Calculated properties

compound  case  theory  core-level Cu 2p3/2 binding energy (from the Fermi level, calibrated to one measured line) [eV]  core-level Cu 2p3/2 binding-energy shift (relative to the substrate's own line) [eV]  initial-state part of the Cu 2p3/2 shift (relative to the substrate's own line) [eV]  final-state (screening) part of the Cu 2p3/2 shift (relative to the substrate's own line) [eV]
adsorbate-free Cu (111) facet  surface Cu atom (bonded to 9 Cu, and to S of the adsorbate; 0.1 Å above the adsorbate-free surface's top heavy atom) beside intact adsorbed H2S, coverage 1.14 per nm²  r2SCAN ΔSCF on r2SCAN+rVV10 geometries  932.79  -0.02  0.02  -0.04